Computed values

Crystal & Symmetry & Case & Theory & Ionization potential (IP) [eV] \\
\hline
CsBaZn[B(OH)$_4$]F$_4$(100) surface & I$\bar{4}$ & - & DFT (r2SCAN) & 6.34 \\
Ta2N3Cl & C2/m & (001) surface & DFT (r2SCAN) & 6.90 \\
Sr$_2$BeSi$_2$O$_7$(110) surface & C2/c & - & DFT (r2SCAN) & 6.44 \\
In$_4$GaN$_5$(10$\bar{3}$) surface & P2$_1$ & - & DFT (r2SCAN) & 5.31 \\
CsK2YNb2O8 & P-3 & (0001) surface & DFT (r2SCAN) & 6.20 \\
ZnGa2GeP4 & I-42m & (102) surface & DFT (r2SCAN) & 5.49 \\
ZnIn$_2$SnP$_4$(102) surface & I$\bar{4}$2m & - & DFT (r2SCAN) & 5.37 \\
Sr$_3$Sc$_2$O$_6$(101) surface & I4/mmm & - & DFT (r2SCAN) & 4.65 \\
ZnIn2SnO6 & Ibca & (111) surface & DFT (r2SCAN) & 6.39 \\
melilite-type Sr$_2$Al$_2$SiO$_7$(201) surface & - & - & DFT (r2SCAN) & 6.02 \\
palmierite-type Ba3Nb2O8 & R-3m & (10-11) surface & DFT (r2SCAN) & 4.73 \\
Mg$_3$Zn$_3$In$_2$N$_2$S$_6$(010) surface & Pca2$_1$ & - & DFT (r2SCAN) & 6.66 \\
HgCd$_2$ZnS$_4$(010) surface & Pmn2$_1$ & - & DFT (r2SCAN) & 6.20 \\
Tl2Ge2O7 & C2/m & (001) surface & DFT (r2SCAN) & 7.16 \\
ZnIn2SnN4 & Pmn21 & (110) surface & DFT (r2SCAN) & 5.50 \\